First-principles data

We ran RPBE//r2SCAN+rVV10 on the reaction B-O-H* + AlMe3 → B-O-AlMe2* + CH4 (next cycle's ligand exchange; following O-H* + BCl3 → O-BCl2* + HCl and then O-BCl2* + H2O → O-BCl(OH)* + HCl and then O-BCl(OH)* + H2O → O-B(OH)2* + HCl; the grafted B is bonded to one O of the surface) on α-cristobalite SiO2(101) with 4.9 single silanols per nm² (1.63 nm² cell) (remark: r2SCAN+rVV10 missed its lab check on barriers) and found that its E(TS) − E(adsorbed reactants) is 0.36 eV and its ΔETS (vs. separated reactants) is 0.18 eV.